DFT results

ScZrSnC [P6<sub>3</sub>mc]; r2SCAN (remark: metallic, and in good metals electrons carry most of the heat); κ<sub>el</sub> at 300 K from the Wiedemann–Franz relation: 42 W/(m·K); Pugh's ratio B/G: 1.45; longitudinal acoustic velocity: 6.07 km s⁻¹; transverse sound velocity: 3.64 km s⁻¹; average speed of sound: 4.02 km s⁻¹; Debye temperature T<sub>D</sub>: 456 K; theoretical minimum κ<sub>L</sub>: 1.1 W/(m·K)
YbAuBi [P6<sub>3</sub>mc]; r²SCAN+rVV10 (remark: metallic, and in good metals electrons carry most of the heat); κ<sub>e</sub> at 300 K (Wiedemann–Franz, r2SCAN): 8.5 W/(m·K); Pugh's ratio B/G: 3.39; longitudinal acoustic velocity: 2.64 km s⁻¹; transverse sound velocity: 1.21 km s⁻¹; average speed of sound: 1.37 km s⁻¹; Debye temperature T<sub>D</sub>: 139 K; theoretical minimum κ<sub>L</sub>: 0.33 W/(m·K)
CuAuSb<sub>2</sub> [Amm2]; r2SCAN (remark: metallic, and in good metals electrons carry most of the heat); κ<sub>el</sub> at 300 K from the Wiedemann–Franz relation: 51 W/(m·K); Pugh's ratio B/G: 3.18; longitudinal acoustic velocity: 3.25 km s⁻¹; transverse sound velocity: 1.53 km s⁻¹; average speed of sound: 1.72 km s⁻¹; Debye temperature T<sub>D</sub>: 180 K; theoretical minimum κ<sub>L</sub>: 0.43 W/(m·K)
BaSrPd2In4 [Amm2]; r2SCAN (remark: metallic, and in good metals electrons carry most of the heat); κ<sub>el</sub> at 300 K from the Wiedemann–Franz relation: 27 W/(m·K); Pugh's ratio B/G: 2.01; longitudinal acoustic velocity: 3.28 km s⁻¹; transverse sound velocity: 1.79 km s⁻¹; average speed of sound: 2.00 km s⁻¹; Debye temperature T<sub>D</sub>: 201 K; theoretical minimum κ<sub>L</sub>: 0.44 W/(m·K)
LaRhIr [Imma]; r2SCAN (remark: metallic, and in good metals electrons carry most of the heat); κ<sub>el</sub> at 300 K from the Wiedemann–Franz relation: 19 W/(m·K); Pugh's ratio B/G: 2.96; longitudinal acoustic velocity: 4.35 km s⁻¹; transverse sound velocity: 2.10 km s⁻¹; average speed of sound: 2.36 km s⁻¹; Debye temperature T<sub>D</sub>: 264 K; theoretical minimum κ<sub>L</sub>: 0.67 W/(m·K)
ScZrZn6 [P-6m2]; r2SCAN (remark: metallic, and in good metals electrons carry most of the heat); κ<sub>e</sub> at 300 K (Wiedemann–Franz, PBEsol): 28 W/(m·K); Pugh's ratio B/G: 3.66; longitudinal acoustic velocity: 4.47 km s⁻¹; transverse sound velocity: 2.00 km s⁻¹; average speed of sound: 2.26 km s⁻¹; Debye temperature T<sub>D</sub>: 267 K; theoretical minimum κ<sub>L</sub>: 0.74 W/(m·K)
Y<sub>4</sub>AgGa<sub>3</sub> [P4/mmm]; r2SCAN (remark: metallic, and in good metals electrons carry most of the heat); κ<sub>el</sub> at 300 K from the Wiedemann–Franz relation: 16 W/(m·K); Pugh's ratio B/G: 1.89; longitudinal acoustic velocity: 4.49 km s⁻¹; transverse sound velocity: 2.50 km s⁻¹; average speed of sound: 2.78 km s⁻¹; Debye temperature T<sub>D</sub>: 291 K; theoretical minimum κ<sub>L</sub>: 0.65 W/(m·K)
LaMg<sub>5</sub>Ag<sub>2</sub> [Immm]; r2SCAN (remark: metallic, and in good metals electrons carry most of the heat); κ<sub>el</sub> at 300 K from the Wiedemann–Franz relation: 43 W/(m·K); Pugh's ratio B/G: 2.67; longitudinal acoustic velocity: 4.20 km s⁻¹; transverse sound velocity: 2.10 km s⁻¹; average speed of sound: 2.35 km s⁻¹; Debye temperature T<sub>D</sub>: 244 K; theoretical minimum κ<sub>L</sub>: 0.57 W/(m·K)